- Pd6InPb (space group P4/mmm): DFT-r2SCAN energy of mixing from Pd3In and Pd3Pb in the Pm-3m structure 5.489 meV/atom